First-principles data

VPtSe3Te (No. 6), nanosheet, 1-layer slab
functional: r²SCAN+D3(BJ)+SOC
maximum local spin moment: 1.352 μB
highest atom-resolved orbital moment m_L in absolute value: 0.008 μB

BaMnP2Se8 (No. 147)
functional: r²SCAN+rVV10
maximum local spin moment: 3.420 μB

FeF2 (C2/m), (100) surface, 7.7 Å film
functional: HSE03
remark: not the ground state
maximum local spin moment: 3.627 μB

Cd12Hg4PS15 (No. 44)
functional: r2SCAN meta-GGA
remark: doubtful
maximum local spin moment: 0.130 μB

Li2CoSnS4 (Pc)
functional: r2SCAN meta-GGA
maximum local spin moment: 2.418 μB

Rb2VSe5 (No. 5)
functional: r2SCAN meta-GGA
remark: not the ground state
maximum local spin moment: 1.045 μB

Bi4Ta2O11 (P-1), Ru substituting for Ta (site 2 of 2), 1 in 4
functional: r2SCAN meta-GGA
remark: doubtful: two programs disagree under PBEsol
maximum local spin moment: 1.682 μB

SrRuOsO6 (P312)
functional: DFT (PBEsol)
remark: doubtful
maximum local spin moment: 0.753 μB

LiCrBr4 (P2/m), sheet, 3 layers
functional: r2SCAN meta-GGA
maximum local spin moment: 2.852 μB

CmCl3 (No. 176), (0001)-oriented surface, 10.3 Å thick film
functional: optPBE-vdW
maximum local spin moment: 6.755 μB

VPt2SSe5 (No. 8), nanosheet, 1-layer slab
functional: rVV10
maximum local spin moment: 1.087 μB

MnAs2F12 (No. 2)
functional: HSE06 hybrid DFT
maximum local spin moment: 4.481 μB

Mn3As (No. 11), As-site Pb, substituted fraction x = 1/8
functional: r²SCAN+rVV10
maximum local spin moment: 4.211 μB

TiVO4 (No. 11), (010)-oriented surface, 9.2 Å thick film
functional: HSE06 hybrid DFT
maximum local spin moment: 0.796 μB

cubic Nb3Sn, Sn-site Fe, substituted fraction x = 1/8
functional: HSE06 hybrid DFT
remark: doubtful
maximum local spin moment: 3.280 μB

LiEuPSe4 (Ama2)
functional: HISS
maximum local spin moment: 6.963 μB

K2FeCuC6N6 (No. 2)
functional: r2SCAN meta-GGA
maximum local spin moment: 0.673 μB

B8 BaO, O-site As, substituted fraction x = 1/24
functional: DFT (PBEsol)
remark: doubtful: two programs disagree under PBEsol
maximum local spin moment: 0.508 μB

LiNbO3-type ZnTiO3, Ti-site Ir, substituted fraction x = 1/8
functional: HSEsol
remark: doubtful: differences from other cells or methods may come from unequal k-meshes, smearings or other settings
maximum local spin moment: 0.584 μB

Cs4RuO4, (010) film, about 13 Å thick (on the ordered crystal's own axes), with S for the outermost O
functional: r2SCAN meta-GGA
remark: doubtful: the cells may differ in a second way, such as a distortion that only some of them made, so their differences needn't come from the stated change
maximum local spin moment: 1.347 μB

CoO8Cl2 (No. 148)
functional: HISS
maximum local spin moment: 2.741 μB

β-V2O5, O-site Ge (site 5 of 5), substituted fraction x = 1/20
functional: r²SCAN+D3(BJ)
remark: doubtful: differences from other cells or methods may come from unequal k-meshes, smearings or other settings
maximum local spin moment: 0.831 μB

Cu4Ni2SiGeO10 (No. 8)
functional: M06-SX
maximum local spin moment: 1.766 μB

Mg2CoBr6 (P-31m), sheet, 2 layers
functional: rev-vdW-DF2
remark: doubtful: the run may have ended in a false, metastable or unconverged electronic or spin state
maximum local spin moment: 2.405 μB

Cs2MoOF5 (No. 107)
functional: r2SCAN meta-GGA
maximum local spin moment: 0.897 μB

beta-Co2P2O7
functional: r2SCAN meta-GGA
maximum local spin moment: 2.739 μB

double perovskite Ba2YOsO6, (110)-oriented surface, 5.9 Å thick film
functional: r2SCAN meta-GGA
remark: not the ground state
maximum local spin moment: 1.371 μB

cryolite-type Na3VF6
functional: WC
maximum local spin moment: 1.502 μB

BaCoAuP (No. 129), (100)-oriented surface, 5.7 Å thick film
functional: DFT (PBEsol)
maximum local spin moment: 0.000 μB

CdCl2-type CoCl2, nanosheet, 3L
functional: DFT-LDA
maximum local spin moment: 2.380 μB

UPd2S4 (No. 15)
functional: r2SCAN meta-GGA
maximum local spin moment: 1.963 μB

Ba4PI5 (No. 2), I-site Se (site 3 of 3), substituted fraction x = 1/15
functional: r2SCAN meta-GGA
remark: doubtful
maximum local spin moment: 0.705 μB